{"compound": "ordered Sn₀.₅Ge₀.₅", "space_group": "Pmma", "system": "indium-on-tin substitution, dopant: In, 12.5%", "method": "PBEsol", "cell parameter a [Å]": 4.193, "cell length b [Å]": 4.338, "lattice parameter c [Å]": 6.245, "mean dopant-site bond length (CN = 4) [Å]": 2.678, "relative change in volume per atom [%]": -0.593}